Simulation summary

| Compound | Space group | Case | Theory | Remark | Result |
|---|---|---|---|---|---|
| RhCu3Ga3 | P63/m | (0001) surface, 6.2 Å film | r2SCAN | - | average nearest-neighbor distance ⟨d_NN⟩ 2.552 Å; height difference between the highest and lowest nuclei in the film 4.517 Å; shortest interatomic distance 2.541 Å |
| tetragonal Mn3P | I-4, tetragonal | (100) face, 8.8 Å film | PBEsol | doubtful | average nearest-neighbor distance ⟨d_NN⟩ 2.235 Å; height difference between the highest and lowest nuclei in the film 8.633 Å; shortest interatomic distance 2.207 Å |
| tetragonal Mn2Ti3 | P4/mmm, tetragonal | Cd replacing Mn (Cd_Mn) (site 1 of 2), 1 in 16 | BEEF-vdW | doubtful: it includes the strain energy of another functional's geometry | ΔE_sub 1.3 eV |
| tetragonal Ir2CaBaN2 | P-4m2, tetragonal | neutral interstitial N (N_i), 24-atom cell | r2SCAN | - | largest displacement of a host atom 0.232 Å |
| Hg2Mo2NiIr3 | I4mm | - | PBEsol | - | electronic density of states near the Fermi level (within about 0.4 eV) 0.593 states/eV per atom; G_H 88.46 GPa; Young's modulus (Voigt–Reuss–Hill average) 234.5 GPa; highest Γ-point phonon frequency of the simulation cell 243.8 cm⁻¹; mixing enthalpy with respect to P4/mmm HgMoIr2 and P4/mmm HgMoNi2 0.505 meV atom⁻¹; VRH Poisson's ratio 0.326 |
| Nb3CN2 | P-62m | (10-10) surface, 17.8 Å film | N12 | - | electronic density of states near the Fermi level (within about 0.2 eV) 0.511 states/eV per atom |
| MgZnGa4O8 | R3m | neutral O interstitial, 28-atom cell, from the pure elements | HSE06 | - | E_form 2.6 eV |
| orthorhombic MoSi2 | Pnma, orthorhombic | Al replacing Si (Al_Si) (10-fold site), 1 in 16 | LDA | - | electronic density of states near the Fermi level (within about 0.4 eV) 0.158 states/eV per atom |